First-principles data

Calculations on Ga3AlPN3 [Pm] (+1.6% uniaxial strain along [100], other dimensions held) with SevenNet-0 (machine-learned potential) yield a lowest optical phonon at the zone centre (negative if imaginary) of 92.94 cm⁻¹.